Computed values

compound; symmetry; case; theory; conduction-band effective mass [m₀]
triclinic C12H24N2S2; P-1; at 4.5 GPa; rVV10; 2.60